First-principles data

r2SCAN meta-GGA gives FeZn4 in I4/m a net magnetization of 0.00 μB per atom. r2SCAN shifted to the HSE06 gap gives K2(O2)Cl in I4/mmm a n$_∞$ of 1.53, an electronic dielectric constant of 2.36, an optical constant n at 589 nm of 1.55, a long-wavelength Δn of 0.114, a birefringence Δn at 589 nm of 0.121 and a photon energy at which the direct absorption coefficient reaches 1 μm⁻¹ of 4.25 eV. HSE06 hybrid DFT predicts that Ba$_3$BiZr$_2$O$_9$ in No. 164 has a theoretical band gap E$_g$ of 0.69 eV. r2SCAN meta-GGA gives NaLi2GdBi2 in P-3m1 a principal EFG component V$_{zz}$ at the Bi site of 4.60 ×10²¹ V/m², a Bi-site field-gradient asymmetry parameter of 0.04, a size of the Bi NMR quadrupolar coupling C$_Q$ of 47.0 MHz and a highest-frequency Bi NQR line of 7.83 MHz. r2SCAN meta-GGA predicts that Zr$_4$Rh$_7$Ga$_6$ in No. 229 has a zirconium 4d occupation number per atom of 2.8, a centroid of the occupied Zr 4d PDOS (E$_F$ = 0) of -2.65 eV, a rhodium 4d occupation number per atom of 8.3, a centroid of the occupied Rh 4d PDOS (E$_F$ = 0) of -2.73 eV, a gallium 4s occupation number per atom of 1.1 and a centroid of the occupied Ga 4s PDOS (E$_F$ = 0) of -6.94 eV. r2SCAN meta-GGA predicts that K$_3$Al$_2$H$_9$ in No. 194 has an electron density-of-states effective mass of 0.95 m0, a 300 K effective density of conduction-band states N$_C$ of 2.3e+19 cm^-3, an energy of the next conduction band above the lowest one of 0.00 eV, a hole mass of 1.4 m0, a density of states effective mass of holes of 3.0 m0 and an effective DOS N$_v$ (T = 300 K) of 1.3e+20 cm^-3. r2SCAN+U+rVV10 gives Ba2FeO3Br in P4/nmm a B/G of 1.68, a longitudinal sound velocity v$_L$ of 4.25 km s⁻¹, a shear-wave speed c$_s$ of 2.45 km s⁻¹, an average acoustic velocity of 2.72 km s⁻¹, a Debye characteristic temperature of 306 K and a theoretical minimum κ$_L$ of 0.73 W/(m K). r2SCAN meta-GGA predicts that LaPd$_3$Si in No. 74 has a volume per atom of 19.6 Å³ per atom. r2SCAN meta-GGA predicts that NaLa(SeO$_3$)$_2$ in No. 14 has a stiffness coefficient c$_{44}$ of 27.6 GPa, a stiffness coefficient c$_{55}$ of 33.2 GPa, a stiffness coefficient c$_{66}$ of 21.9 GPa, a stiffness coefficient c$_{15}$ of -7.0 GPa, a stiffness coefficient c$_{25}$ of -3.0 GPa and a stiffness coefficient c$_{35}$ of -5.2 GPa. r2SCAN meta-GGA predicts that La6FeCoSn2 in I4mm has a volume per atom of 29.1 Å³ per atom. r2SCAN meta-GGA gives rubidium metasilicate in No. 14 a formation energy of -2.50 eV atom⁻¹. As measured, Rb2SiO3 (phase not stated) has a formation enthalpy of -366.38 kcal/mol (298 K). r2SCAN+U predicts that BiCrWO$_6$ in No. 102 has a shear modulus of 74.6 GPa, a modulus of elasticity in tension of 197 GPa, a Poisson's ratio of 0.32, a mass density of 8.08 g/cm^3, an inverse volume compressibility of 180 GPa and an A^U of 2.0.